First-principles data

We ran DFT (r2SCAN) on NiGe on H-terminated diamond(110) and found that its interface energy is 0.53 J/m2.

We ran r2SCAN+rVV10 with HSE06 band edges on TiSi2(001) [Cmcm] on a rhombohedral MoS2(0001) substrate (remark: this method failed a lab check: a barrier's change between two metals on one substrate) and found that its φ_Bn is 0.39 eV and its φ_Bp is 1.02 eV.

We ran r2SCAN+rVV10 on Al3Sc(111) on GaPO4(01−12) (berlinite structure) and found that its interlayer distance at the interface is 1.18 Å.

When CoSi(110) on an InTaO4(110) substrate is calculated with r2SCAN+rVV10 with HSE06 band edges (remark: this method failed a lab check: a barrier's change between two metals on one substrate), the φ_Bn is 1.26 eV and the φ_Bp is 4.09 eV.

When the interface between ScAu and InP(100) is calculated with DFT (r2SCAN), the interface energy is -0.27 J/m2.

When F-43m InP(110) on I-42d CuAlSe2(101) is calculated with r2SCAN+rVV10, the work of separation (WoS) is 0.87 J/m2, the shortest film–substrate distance is 2.17 Å and the interface dipole potential is -0.11 eV.

We ran HSE06 with r2SCAN's spin-orbit shift on a vertical MoS2/MgPSe3 heterostructure of monolayers and found that its theoretical band gap E_g of MgPSe3 is 3.039 eV and its theoretical band gap E_g of MoS2 is 2.074 eV.

We ran r2SCAN+rVV10 on an Al(001)/spinel-type ZnAl2O4(001) stack (remark: this method failed its lab check) and found that its interfacial cleavage energy is 1.10 J/m2, its work of adhesion (capped at twice the metal surface energy) is 1.10 J/m2 and its contact angle is 95 degrees.

When the trigonal La2O3(0001)/Te2O5(001) heterointerface is calculated with r2SCAN+rVV10 with HSE06 band edges, the valence band offset E_v(La2O3) − E_v(Te2O5) is 0.55 eV and the conduction band offset E_c(La2O3) − E_c(Te2O5) is 2.49 eV.

When P-62m Yb3Si5(10-10) on Pmn21 Cu2CdSiSe4(010) is calculated with r2SCAN+rVV10 with HSE06 band edges (remark: this method failed a lab check: a barrier's change between two metals on one substrate), the φ_Bn is -0.12 eV and the φ_Bp is 1.69 eV.

We ran r2SCAN+rVV10 on PrPt2(111) on top of SrF2(111) and found that its shortest film–substrate distance is 2.35 Å and its interface dipole potential is 1.19 eV.

When a-Si0.8La0.2O1.16N0.5 in contact with Si is calculated with r2SCAN with hybrid band edges (remark: a learned potential made the glass; this method failed its lab check), the CBO (Si0.8La0.2O1.16N0.5 minus Si) is 1.963 eV and the VBO (barrier for holes from Si into Si0.8La0.2O1.16N0.5) is 2.996 eV.

We ran r2SCAN+rVV10 with HSE06 band edges on the BaSe(100)/Ba3GeO(010) heterointerface and found that its valence band offset E_v(BaSe) − E_v(Ba3GeO) is -2.69 eV and its conduction band offset E_c(BaSe) − E_c(Ba3GeO) is -0.61 eV.

We ran r2SCAN with HSE06 band edges on YRh5 on α-Ga2O3(0001) (remark: this method failed its lab check) and found that its φ_Bn is 0.57 eV and its φ_Bp is 4.05 eV.

When MgWO4(110) on top of CuBSe2(110) is calculated with r2SCAN+rVV10, the work of separation (WoS) is 0.64 J/m2, the shortest film–substrate distance is 1.43 Å and the interface dipole potential is -0.31 eV.

We ran DFT (r2SCAN) on amorphous SiO2/largely crystalline HfO2 with a layer of Sc-Mo oxide containing 75% Sc and 25% Mo (remark: a learned potential made the glass) and found that its threshold voltage shift is -0.052 V, its thickness added by the inserted layer is 2.679 Å and its energy relative to the crystalline oxide, normalised per cation is 0.107 eV.

When an Au(111)/rhombohedral perovskite-type LaAlO3(10−10) stack is calculated with r2SCAN+rVV10, the interlayer distance at the interface is 1.93 Å.

We ran r2SCAN+rVV10 on an Au(111)/Si3N4(10−10) (β-silicon nitride type) stack (remark: this method failed its lab check) and found that its interfacial cleavage energy is 1.53 J/m2, its work of adhesion (capped at twice the metal surface energy) is 1.53 J/m2 and its contact angle is 76 degrees.

When ZrSi2(001) on top of trigonal Si3N4(10-10) is calculated with r2SCAN+rVV10, the shortest film–substrate distance is 1.71 Å and the interface dipole potential is -1.96 eV.

When the AlInN2(110) [wurtzite (10-10)]/MgF2(101) heterointerface is calculated with r2SCAN+rVV10 with HSE06 band edges, the valence band offset E_v(AlInN2) − E_v(MgF2) is 4.35 eV and the conduction band offset E_c(AlInN2) − E_c(MgF2) is -2.76 eV.

We ran r2SCAN+rVV10 with HSE06 band edges on Ti3Se4(11-20) on a BaGeO3(001) substrate (remark: this method failed a lab check: a barrier's change between two metals on one substrate) and found that its φ_Bn is 1.16 eV and its φ_Bp is 4.34 eV.

When Pnma GeSe(100) on Cmc21 Si2N2O(110) is calculated with r2SCAN+rVV10 with HSE06 band edges, the valence band offset E_v(GeSe) − E_v(Si2N2O) is 2.24 eV and the conduction band offset E_c(GeSe) − E_c(Si2N2O) is -3.08 eV.

When Be(10-10) on top of monoclinic ZrO2(11-1) is calculated with r2SCAN+rVV10, the shortest film–substrate distance is 1.58 Å and the interface dipole potential is 0.87 eV.

When the interface between Pt and ZnO(10-10) is calculated with r2SCAN with HSE06 band edges (remark: this method failed its lab check), the φ_Bn is 0.70 eV and the φ_Bp is 1.80 eV. As measured, Pt on ZnO has a Schottky barrier for electrons of 0.72 eV ((000-1) face, chemically cleaned, air-exposed, C-V).

When the SnS2(0001)/hexagonal CdSe(10-10) heterointerface is calculated with r2SCAN+rVV10 with HSE06 band edges, the valence band offset E_v(SnS2) − E_v(CdSe) is -1.15 eV and the conduction band offset E_c(SnS2) − E_c(CdSe) is -0.32 eV.

When the interface of AlSb with Al0.3125In0.6875As, pseudomorphic on InAs(001) is calculated with HSE06 with spin–orbit coupling, the conduction band offset E_c(Al0.3125In0.6875As) − E_c(AlSb) is -0.972 eV, the valence band offset E_v(AlSb) − E_v(Al0.3125In0.6875As) is 0.302 eV, the theoretical band gap E_g of AlSb is 1.419 eV and the theoretical band gap E_g of Al0.3125In0.6875As is 0.749 eV.

When the interface of Al0.3125Ga0.6875As0.9375Sb0.0625 with Hg0.4375Zn0.5Mg0.0625S0.875Te0.125, pseudomorphic on GaAs(110) is calculated with HSE06 with spin–orbit coupling (remark: this method failed a lab check: barrier for electrons), the conduction band offset E_c(Hg0.4375Zn0.5Mg0.0625S0.875Te0.125) − E_c(Al0.3125Ga0.6875As0.9375Sb0.0625) is -0.869 eV.

We ran r2SCAN+rVV10 on PtO2(100) on top of MgWO4(010) and found that its work of separation (WoS) is 0.89 J/m2, its shortest film–substrate distance is 2.01 Å and its interface dipole potential is 1.54 eV.

We ran r2SCAN+rVV10 on a Ru(0001)/TiAl-terminated antiperovskite-type Ti3AlN(111) stack and found that its interlayer distance at the interface is 2.07 Å.

When largely disordered Zn on amorphous HfO2 with 4.5 O/nm² between them is calculated with DFT (r2SCAN) (remark: a learned potential made the glass; this method failed its lab check), the effective gate work function φ_m,eff is 4.283 eV.

When amorphous SiO2/largely crystalline HfO2 with a layer of Na-Ti oxide containing 50% Na and 50% Ti is calculated with r2SCAN with HSE06's opening (remark: a learned potential made the glass), the theoretical band gap E_g of the slab is 4.309 eV.

We ran r2SCAN+rVV10 on Rh2P(100) on top of BeO(10-10) and found that its shortest film–substrate distance is 2.18 Å and its interface dipole potential is 0.92 eV.